Calculated properties

| formula | symmetry | functional | remark | result | measured |
|---|---|---|---|---|---|
| AgCa2Te4Tm | Cmmm | HSEsol | 4f levels left out | calculated band gap 1.9 eV | - |
| MgAl2H8 | P1 | vdW-DF-cx | - | formation energy 0.0 eV/atom | MgAl2H8 (P-3m1): formation enthalpy = -96.6 kJ/mol (single crystal) |
| K3Ni4O8 | R-3m | r²SCAN+rVV10 | - | formation energy -1.3 eV/atom | - |
| Tm2NiGe3 | Fmmm | DFT-PBE | - | volume 19 Å³/atom | - |